Simulation summary

DFT-r2SCAN gives monoclinic GaPt2Mg8 [No. 12] a spectral width of the hyperbolic regime of 0.00 eV and an average interband contribution to Im(ε) in the 800–2500 nm range of 52.
DFT-r2SCAN gives monoclinic Al8Au3Ca3 [No. 12] a spectral width of the hyperbolic regime of 0.00 eV and an average interband contribution to Im(ε) in the 800–2500 nm range of 36.
DFT-r2SCAN predicts that BaPd6Al12 [R-3m] has a spectral width of the hyperbolic regime of 0.00 eV and an average interband contribution to Im(ε) in the 800–2500 nm range of 46.
DFT-r2SCAN gives hexagonal Al3Ti4 [No. 191] a spectral width of the hyperbolic regime of 0.00 eV and an average interband contribution to Im(ε) in the 800–2500 nm range of 46.
DFT-r2SCAN gives hexagonal In3Au2La3 [No. 189] a spectral width of the hyperbolic regime of 0.00 eV and an average interband contribution to Im(ε) in the 800–2500 nm range of 44.
DFT-r2SCAN gives Hf6RuSi2 [P-62m] a spectral width of the hyperbolic regime of 0.00 eV and an average interband contribution to Im(ε) in the 800–2500 nm range of 39.
DFT-r2SCAN gives tetragonal AuRhZr2 [No. 123] a spectral width of the hyperbolic regime of 0.00 eV and an average interband contribution to Im(ε) in the 800–2500 nm range of 60.
DFT-r2SCAN gives tetragonal Ag3PtTi8 [No. 123] a spectral width of the hyperbolic regime of 0.00 eV and an average interband contribution to Im(ε) in the 800–2500 nm range of 34.
DFT-r2SCAN gives tetragonal Sn2Au6Ca [No. 123] a spectral width of the hyperbolic regime of 0.00 eV and an average interband contribution to Im(ε) in the 800–2500 nm range of 38.
DFT-r2SCAN predicts that tetragonal GaCu2SrSe4 [No. 121] has a spectral width of the hyperbolic regime of 0.00 eV and an average interband contribution to Im(ε) in the 800–2500 nm range of 4.5.
r²SCAN+rVV10 gives hexagonal SrSb [No. 194] a spectral width of the hyperbolic regime of 1.47 eV and an average interband contribution to Im(ε) in the 800–2500 nm range of 0.06.
DFT-r2SCAN gives monoclinic Pt3Ca2Ge2 [No. 12] a spectral width of the hyperbolic regime of 0.00 eV and an average interband contribution to Im(ε) in the 800–2500 nm range of 37.
DFT-r2SCAN gives monoclinic Ga7Sr [No. 12] a spectral width of the hyperbolic regime of 0.00 eV and an average interband contribution to Im(ε) in the 800–2500 nm range of 64.
DFT-r2SCAN predicts that monoclinic Pd8As2S [No. 12] has a spectral width of the hyperbolic regime of 0.00 eV and an average interband contribution to Im(ε) in the 800–2500 nm range of 37.
DFT-r2SCAN predicts that rhombohedral Cu4HfSc3 [No. 166] has a spectral width of the hyperbolic regime of 0.00 eV and an average interband contribution to Im(ε) in the 800–2500 nm range of 28.
DFT-r2SCAN predicts that Ni8As2P [Immm] has a spectral width of the hyperbolic regime of 0.00 eV and an average interband contribution to Im(ε) in the 800–2500 nm range of 48.